{"compound": "Mg2LaAs2", "space_group": "P-3m1", "method": "SOGGA", "remark": "without LO-TO splitting", "highest optical phonon frequency at Γ [1/cm]": 278}
{"compound": "TaMn4Ru", "space_group": "F-43m", "method": "r2SCAN meta-GGA", "lattice parameter along the a axis [angstrom]": 6.630, "density ρ [g/cm³]": 11.44, "mean nearest-neighbor separation [angstrom]": 2.464}
{"compound": "CdZnS2", "space_group": "P3m1", "method": "r2SCAN meta-GGA", "density ρ [g/cm³]": 4.482, "mean nearest-neighbor separation [angstrom]": 2.388, "lattice parameter along the a axis [angstrom]": 3.966, "unit-cell edge length c [angstrom]": 6.580, "min. NN distance for Cd [angstrom]": 2.504}
{"compound": "Co5AlIn2", "space_group": "I4/mmm", "method": "MACE-MPA-0 (machine-learned potential)", "remark": "doubtful: the cell and its end members may not have kept one structure", "E_mix (ref. Co5Al3 and Co5In3, both Im-3m) [meV atom⁻¹]": 56.73}